DFT results

## InFeIr$_2$ (P4/mmm), P4/mmm site ordering, fraction of unlike pairs = 67%
PBEsol+DMFT results
largest persistent d-electron local moment in the paramagnet: 2.822 μB
largest instantaneous d-shell moment m$_{inst}$: 2.978 μB

## TiSn$_3$S$_8$ (P3m1)
PBEsol+DMFT results
largest persistent d-electron local moment in the paramagnet: 0.058 μB
largest instantaneous d-shell moment m$_{inst}$: 1.413 μB